formula & system & method & remark & result \\
\hline
amorphous SiC:H with a hydrogen content of 42 at.% (simulation cell Si40C44H60) & reaction Si-C + HBr → Si-Br + H-C of one molecule with one Si-C bond, one 1.88 Å target bond screened for a low TS, attacked Si coordinated by 3 C and 1 Si, leaving C coordinated by 2 H and 2 Si at 111°, 111° and 112° to the bond & PBE0-D3(BJ) on r²SCAN+rVV10 geometries & the same calculation in r2SCAN+rVV10 missed its lab check on reaction energies; the glass is a bond-switching model & energy change on reaction, starting from the free gas and the gas-free glass (negative when favoured) -0.76 eV \\
amorphous phase of In-Ga-Zn-O with 2:3:1 cation stoichiometry & O atom (bonded to 2 In and 1 Ga; 3.76 Å from the defect) at an O vacancy (charge +2; the missing O was bonded to 1 In and 2 Ga; nearest metals Ga at 2.2 Å, In at 2.2 Å, Ga at 2.8 Å, Zn at 3.0 Å and In at 3.1 Å) & LAK on r²SCAN geometries & such values missed their lab check; a learned potential made the glass & C_Q(¹⁷O) 4.62 MHz \\
a 6-atom Mn cluster on Ru(0001), with a quarter layer of O in hcp hollows (2×2) & unreacted with the surface & r²SCAN+rVV10 & this method missed its lab check; a larger cell may hold a lower, longer shape; rests on an intact structure that is metastable against reacting with the surface; the slab's magnetism may be an artefact & energy of the heaped or upright form relative to the flat-lying form 0.90 eV \\
amorphous gallium zinc oxide with an atomic Ga:Zn ratio of 2:1 & O atom (bonded to 2 Ga and 1 Zn; 3.36 Å from the defect) at an O vacancy (charge 0; the missing O was bonded to 2 Ga and 1 Zn; nearest metals Ga at 1.4 Å, Ga at 1.5 Å, Zn at 2.1 Å, Zn at 3.1 Å and Ga at 3.1 Å) & LAK on r²SCAN geometries & such values missed their lab check; a learned potential made the glass & C_Q(¹⁷O) 5.57 MHz \\
elementary step CH3CH2I* → C2H5* + I* over Mo(110) in the presence of 1.7 adsorbed PhEt molecules per nm² & 1.75 nm² cell, PhEt: ethylbenzene & RPBE//rev-vdW-DF2 & a structure isn't fully relaxed; the search may have missed a lower arrangement of the layer; any barrier to entering the layer is left out & E_TS − E(gas-phase reactant) 0.26 eV \\
water-phase oxidation of Ge-H in the germanium model cluster Ge(GeH3)3-H by H2O2 with HF & 3 additional explicit water molecules, 1 M preassociated etchant, single-step oxidation & ωB97M-V/C-PCM//B3LYP-D4 & this method missed its lab check; probably too high, as this functional overestimates saddles with a long O-O bond & ΔG‡ relative to separated reactants for Ge-O bond formation, H-O bond formation, Ge-H bond breaking, O-O bond breaking and H transfer, 25 °C 155.9 kJ/mol \\
amorphous In-Ga-Zn oxide (In:Ga:Zn = 2:1:3) & O atom (bonded to 1 In, 1 Ga and 2 Zn; 3.02 Å from the defect) at an O vacancy with two H 3.6 and 3.9 Å away (charge +2; as one H on metal and a hydroxyl; the missing O was bonded to 1 In and 3 Zn; the metals nearest to the vacant site are Zn at 1.7 Å, Zn at 2.2 Å, Zn at 2.2 Å, In at 2.5 Å and Zn at 3.0 Å) & r2SCAN & not checked against measurements; a learned potential made the glass; without the cell's charged background, about 0.2 eV higher per unit of positive charge; with the core hole its sign may differ & initial-state contribution to the O 1s binding energy shift from the average over O atoms in the defect-free film 0.59 eV; change in the atom's initial-state O 1s binding energy on introducing the defect 0.11 eV \\
amorphous ZnSnO3 & reaction Sn-O + NH3 → Sn-NH2 + H-O of one molecule with one Sn-O bond, at one 2.03 Å bond picked as typical, with the attacked Sn bonded to 6 O, and the leaving O to 1 Zn and 2 Sn at angles of 106° and 128° to the bond & transition-state theory on r²SCAN+rVV10 & not checked against measurements; a learned potential made the glass; other bonds change too; may be several orders of magnitude too high; the search is unsure in glasses with a metal; includes the molecule's move from another atom, where it may react more easily; rough, as the saddle's unstable mode wasn't resolved; a higher saddle may lie on the way; no tunnelling or back reaction & decadic logarithm of the rate coefficient in s⁻¹ for a molecule in the site neighbouring the bond at 25 °C -7.2 \\